Calculated properties

In0.375Al0.625N/GaN on ZnO(10−10) / HSE06+SOC / calculated band gap Eg of GaN: 3.05 eV